Simulation summary

ordered Al0.5In1.5O3 in R3 / PBE / GH: 72.31 GPa / VRH-averaged elastic modulus E: 189.0 GPa / c11: 295.8 GPa / c12: 140.3 GPa / c13: 97.94 GPa / c33: 229.2 GPa
lanthanum scandium niobium oxide (LaScNb2O8) in Cm / SevenNet-l3i5 (machine-learned potential) / GH: 43.81 GPa / VRH-averaged elastic modulus E: 111.0 GPa / highest Gamma-point phonon wavenumber of the calculated cell: 883.5 cm-1 / Poisson's ratio (Hill): 0.267 / polycrystalline P-wave velocity: 5.316 km/s / shear sound speed (polycrystalline): 2.997 km/s
magnesium zinc oxide (Mg5Zn2O7) in C2/m / PBE / GH: 96.65 GPa / VRH-averaged elastic modulus E: 240.2 GPa / Poisson's ratio (Hill): 0.243
PtS in P42/mmc / PBEsol / GH: 33.84 GPa / VRH-averaged elastic modulus E: 94.38 GPa / c11: 211.2 GPa / c12: 66.18 GPa / c13: 139.7 GPa / c33: 326.8 GPa